Calculated properties

- MgSnGe4O6 in Pmm2, no. 25: r2SCAN+rVV10 (remark: doubtful: the cell and its end members may not have kept one structure) mixing energy relative to MgSn5O6 and MgGe5O6 in the Pmm2 structure -0.763 meV per atom